First-principles data

compound & space group & theory & remark & highest zone-center phonon [cm⁻¹] \\
\hline
ordered CuHg$_{0.5}$Zn$_{0.5}$ & Pmmm & PET-MAD-S 1.6 (machine-learned potential) & without LO-TO splitting & 192 \\
ordered CdS$_{0.2}$Se$_{0.4}$Te$_{0.4}$ & R3m & Stillinger-Weber (force field) & without LO-TO splitting & 345 \\
Ni$_2$Cu$_3$ & Immm & EAM (force field) & without LO-TO splitting & 251 \\
YScAlN3 & P3m1 & SevenNet-0 (machine-learned potential) & without LO-TO splitting & 669 \\
ordered CdS$_{0.4}$Se$_{0.4}$Te$_{0.2}$ & Imm2 & Stillinger-Weber (force field) & without LO-TO splitting & 361 \\
Sb$_2$STe$_2$ & R3m & SevenNet-0+D3(BJ) (machine-learned potential) & without LO-TO splitting & 206 \\
HfWC & P3m1 & SevenNet-0 (machine-learned potential) & without LO-TO splitting & 528 \\
ordered Mg$_{0.2}$Zn$_{0.8}$S$_{0.8}$Se$_{0.2}$ & R3m & PET-MAD-S 1.6+D3(BJ) (machine-learned potential) & without LO-TO splitting & 403 \\
SnGeSe4 & C2/m & MACE-MPA-0+D3(BJ) (machine-learned potential) & without LO-TO splitting & 216 \\
ordered GaP$_{0.8}$As$_{0.2}$ & Cm & SevenNet-l3i5 (machine-learned potential) & without LO-TO splitting & 330 \\
SnSi$_2$Ge$_3$ & Imm2 & SevenNet-0 (machine-learned potential) & without LO-TO splitting & 336 \\
MnFe$_2$Ni & P4/mmm & LDA & doubtful; without LO-TO splitting & 271 \\
RuCo3Ni2 & Pmmm & PET-OMat-S (machine-learned potential) & without LO-TO splitting & 247 \\
FeCoB$_2$ & Pmn2$_1$ & PET-OMat-S (machine-learned potential) & without LO-TO splitting & 730 \\
Al5P3As2 & R3m & PET-OMat-S+D3(BJ) (machine-learned potential) & without LO-TO splitting & 463 \\
CoPtAl$_2$ & P4/mmm & PBE & without LO-TO splitting & 402 \\